Hf4ZnN2S (P-6m2) by r2SCAN+rVV10 → density of electronic states g(E) within roughly 0.2 eV on either side of the Fermi level 0.286 states/eV per atom
rhombohedral YC₆ (R3̄m) by vdW-DF3-opt1 → density of electronic states g(E) within roughly 0.2 eV on either side of the Fermi level 0.227 states/eV per atom
tetragonal VNbCN (I4₁md) by mBEEF → density of electronic states g(E) within roughly 0.2 eV on either side of the Fermi level 0.641 states/eV per atom
Mg2Pd3Sb (P-3m1), -2.4% biaxial strain in the (0001) plane by PBEsol → density of electronic states g(E) within roughly 0.2 eV on either side of the Fermi level 0.346 states/eV per atom, energy difference ΔE with respect to the unstrained lattice 13.71 meV atom⁻¹, average in-plane stress (tensile positive) -5.666 GPa
orthorhombic CaCu₂C₂ (Fddd) by PBEsol → density of electronic states g(E) within roughly 0.2 eV on either side of the Fermi level 0.504 states/eV per atom
trigonal CuNiIn₃ (P3m1), in the PdNiIn₃ lattice by LDA → density of electronic states g(E) within roughly 0.2 eV on either side of the Fermi level 0.260 states/eV per atom
half-Heusler MgPtSb (F4̄3m), under biaxial strain of -0.5% in the (110) plane by r2SCAN-L → density of electronic states g(E) within roughly 0.2 eV on either side of the Fermi level 0.418 states/eV per atom, average vF 7.890 10⁵ m/s, energy difference ΔE with respect to the unstrained lattice 0.516 meV atom⁻¹, average in-plane stress (tensile positive) -0.739 GPa
tetragonal SrAg₅Cd (I4̄m2) by SCAN → density of electronic states g(E) within roughly 0.2 eV on either side of the Fermi level 0.384 states/eV per atom
orthorhombic Hf₃TaC₂N₂ (Cmmm), in the Hf₃ZrC₂N₂ lattice by HSE06 → density of electronic states g(E) within roughly 0.2 eV on either side of the Fermi level 0.236 states/eV per atom
monoclinic Pt₆CdAg₃ (Pm), under biaxial strain of +1.5% in the (010) plane by mBEEF → density of electronic states g(E) within roughly 0.2 eV on either side of the Fermi level 0.606 states/eV per atom
Mg2Sc2Ni (I4/mmm), +1% biaxial strain in the (001) plane by LDA → density of electronic states g(E) within roughly 0.2 eV on either side of the Fermi level 0.546 states/eV per atom, energy difference ΔE with respect to the unstrained lattice 1.139 meV atom⁻¹, average in-plane stress (tensile positive) 1.137 GPa
tetragonal FeRh₄Ge₃ (P4/mmm), in the FeCo₄Ge₃ lattice by HSE06 → density of electronic states g(E) within roughly 0.2 eV on either side of the Fermi level 0.391 states/eV per atom, DOS spin polarization near EF -8.37 %, maximum local spin moment 3.377 μB
CaAuAs (P-6m2), +4.5% uniaxial strain along [1-100], other dimensions held by optPBE-vdW → density of electronic states g(E) within roughly 0.2 eV on either side of the Fermi level 0.253 states/eV per atom, average vF 3.598 10⁵ m/s, energy difference ΔE with respect to the unstrained lattice 15.99 meV atom⁻¹, uniaxial normal stress (compression negative) 4.604 GPa
orthorhombic Cu₂PbS₂Se (Imm2) by r2SCAN → density of electronic states g(E) within roughly 0.2 eV on either side of the Fermi level 0.624 states/eV per atom
monoclinic BaSrSb₂As₂ (Pm) by HSE06 (remark: doubtful) → density of electronic states g(E) within roughly 0.2 eV on either side of the Fermi level 0.298 states/eV per atom
tetragonal Co₂Ni₂GePb (P4mm) by PBEsol → density of electronic states g(E) within roughly 0.2 eV on either side of the Fermi level 1.121 states/eV per atom, DOS spin polarization near EF -59.69 %, maximum local spin moment 1.003 μB